Simulation summary

A (111) slab of manganese tungsten silicide Mn<sub>2</sub>WSi (space group Fm-3m, No. 225) (spin polarisation off) was studied in r2SCAN, where its surface energy equals 3.63 J/m2.